DFT results

HfO2:Bi (Pca2₁, 6.25% cation-site substitution, 1.56% of O sites vacant for charge balance), 0 GPa, Hf30Bi2O63 quasirandom supercell, single configuration, single domain, 1-axis on the long axis, 3-axis on the polarization vector as defined from cubic fluorite
functional: r2SCAN+rVV10
remark: not checked against measurements
elastic constant C11: 371 GPa
elastic constant C22: 380 GPa
elastic constant C33: 380 GPa
elastic constant C23: 127 GPa
elastic constant C13: 111 GPa
elastic constant C12: 143 GPa

bare Ru(0001), reaction Hf(NMe2)4 → Hf(NMe2)3* + NMe2* (Hf(NMe2)4 = tetrakis(dimethylamido)hafnium) at a full inhibitor layer of benzaldehyde (bound by benzaldehyde → C7H5O* + ½ H2; 2.5 per nm²), 1.57 nm² cell, gas at 10 Pa
functional: transition-state theory on r2SCAN+rVV10
remark: not checked against measurements; an unconfirmed saddle; the inhibitors move aside, over an unknown barrier; the product can fall back, so it assumes a further step that takes 1 s; with estimated vibrations
log10 of the net turnover frequency in s⁻¹ at 150 °C, neglecting competing reactions: -19.8
log10 of the net turnover frequency in s⁻¹ at 250 °C, neglecting competing reactions: -18.3
log10 of the net turnover frequency in s⁻¹ at 350 °C, neglecting competing reactions: -18.5

gas-phase dissociation RuCpMe(CO)⁻ → RuCpMe⁻ + CO
functional: ωB97M-V//ωB97X-D3(BJ)
remark: not checked against measurements; far from the other functionals; a ground state's spin is unsure
reaction energy for dissociation at 0 K: 2.68 eV

Co at the Σ7 (111) twist grain boundary in fcc Cu, one solute atom per 1.16 nm²
functional: r²SCAN
remark: this method missed its lab check
ΔE_seg for the most stable segregation site, bulk Cu substitutional reference (negative = attractive): 0.00 eV

reaction CH3CHC* → CH2CHC* + H* on Ru/Si-terminated CsCl-type RuSi(110)
functional: rev-vdW-DF2
remark: this method missed its lab check
activation barrier relative to the adsorbed reactant: 1.42 eV

dissociation of adsorbed BF into B* and F* on Mo(321) at a B precoverage of 23.4 nm⁻², supercell area of 1.11 nm²
functional: harmonic transition-state theory on optB88-vdW//rev-vdW-DF2
remark: the same calculation in rev-vdW-DF2 missed its lab check on clean surfaces' barriers; the surface itself rearranges; the layer rearranges into a lower form than its reference; the layer has a lower arrangement that the search missed
log10 of the backward rate constant in site⁻¹ s⁻¹ at 300 °C and unit coverages: 6.8

V_O + H near the interface of a-Al2O3 on a-SiO2, 1.2 Å into the a-Al2O3 from interface 1
functional: r²SCAN
remark: one site in one model; a nearby site is lower; a lower state of another sort isn't counted; includes a wider rearrangement of the stack; a lower structure may be missing; not checked against measurements
hydrogen binding energy with respect to interstitial H 2.1 Å into amorphous Al2O3 (positive = bound), Fermi level in the middle of the amorphous Al2O3 band gap: 1.36 eV

free pair of neutral antimony and lead atoms, lowest-energy electronic solution found
functional: scalar-relativistic r2SCAN
highest occupied orbital eigenvalue ε_H at 1.5 Å: -4.31 eV
highest occupied orbital eigenvalue ε_H at 1.6 Å: -4.65 eV
highest occupied orbital eigenvalue ε_H at 1.8 Å: -5.23 eV
highest occupied orbital eigenvalue ε_H at 2 Å: -5.70 eV
highest occupied orbital eigenvalue ε_H at 2.2 Å: -5.65 eV
highest occupied orbital eigenvalue ε_H at 2.4 Å: -5.35 eV

bare (110) face of NiAl, F atom (bonded to W; F-W 1.85 Å) of intact adsorbed WF6, areal coverage of 1.08 per square nanometer
functional: r2SCAN ΔSCF on r2SCAN+rVV10 geometries
remark: not checked against measurements; partly dissociated, with a bond stretched by over 18%; may be in another magnetic state; at best metastable, as a reacted form is lower
F 1s CLS vs. W-bonded F in gas-phase WF6 (WF of the adsorbate-free surface added): -4.32 eV
F 1s BE shift, initial-state part (adsorbate-free surface WF added, reference: F bonded to W in gas-phase WF6): -1.07 eV
electronic relaxation part of the work-function-corrected fluorine 1s XPS shift vs. F attached to W in WF6 vapour (Φ of the adsorbate-free surface added): -3.25 eV

free pair of neutral bromine and strontium atoms, b = 0 trajectory on the lowest electronic state found, as a function of relative translational energy
functional: scalar-relativistic MP2
remark: not checked against measurements
r_min at 1000 eV: 0.625 Å
r_min at 3000 eV: 0.4423 Å

V_O near the a-SiO2/a-InGaZnO4 interface, model 2, 1.8 Å into the amorphous SiO2 from interface 1, total charge 0, reaction: Si-Si + NH3 → Si-NH2 + H-Si
functional: HSE06
remark: one path at one site in one model; may include a change elsewhere in the stack; not checked against measurements
ΔE_rxn: -2.11 eV

free pair of neutral tin and barium atoms, b = 0 trajectory on the lowest electronic state found, as a function of relative translational energy
functional: scalar-relativistic MP2
remark: not checked against measurements
r_min at 1 eV: 2.387 Å
r_min at 3 eV: 2.194 Å
r_min at 10 eV: 1.920 Å
r_min at 30 eV: 1.631 Å
r_min at 100 eV: 1.295 Å
r_min at 300 eV: 1.014 Å